Simulation summary

- Mg3Al4Si3N10 (P1): DFT-r2SCAN total magnetic moment per atom 0.00 μB per atom